Simulation summary

MgO (Fm-3m), Pd on Mg's site, charge +1, spin 1/2, about D4h symmetry, nucleus: Mg with 6 O at 2.07 to 2.15 Å, 3.01 Å from the atom with the most spin, mean of 8 alike by HSE06 (remark: the isotropic part lacks core polarization) => isotropic HFCC of magnesium-25 0.58 MHz, anisotropic ²⁵Mg hyperfine coupling constant b (A∥ = a + 2b) -0.12 MHz